Calculated properties

[HISS] O_i in a-In-Ga-Zn-O (In:Ga:Zn = 2:1:1), at a site where it rests at charge 0 as a peroxide ion, with O bonded to In at 2.25 Å, In at 2.30 Å, In at 2.63 Å, and O bonded to In at 2.18 Å, In at 2.29 Å, In at 2.30 Å, Fermi level at the conduction band minimum, against ½O2 (remark: a learned potential made the glass; not checked against measurements, and a related check on crystals missed; one site in one model; includes a lasting rearrangement of the glass): formation energy (charge 0) = 1.07 eV, formation energy (charge -2) = -1.90 eV
[r²SCAN+rVV10//rev-vdW-DF2] CHNH adsorbed on the W(110) surface (remark: the same calculation in rev-vdW-DF2 missed its lab check): formation energy (against CH4(g), NH3(g) and H2(g)) = -0.45 eV